Simulation summary

| crystal | space group | method | result |
|---|---|---|---|
| HgP2 | P63/mmc | r2SCAN+rVV10 | K_0 33 GPa |
| Fe3AsO6 | R3 | r2SCAN+U, by a search for non-collinear orders | total magnetization from a noncollinear calculation 0.00 μB per formula unit |
| PtZrIrS5 | Pm | r2SCAN+rVV10 | enthalpy of formation -0.94 eV atom⁻¹ |
| Mn4Te5 | I4/m | r2SCAN | net magnetization 2.00 μB per atom |
| TiTaO3 | P1 | r2SCAN+U | maximum on-site magnetic moment 0.87 Bohr magnetons; μ_0M 0.01 T; abs((N_↑ − N_↓)/(N_↑ + N_↓)) at E_F 10 % |
| Cu5AlO3S | P1 | r2SCAN+rVV10 | enthalpy of formation -1.09 eV atom⁻¹ |
| Sr3Ni8B8 | C2/m | r2SCAN | shear modulus 41 GPa; modulus of elasticity 106 GPa |
| Sr3CaH6F2 | Pm | HSE06 | calculated band-gap energy 4.63 eV |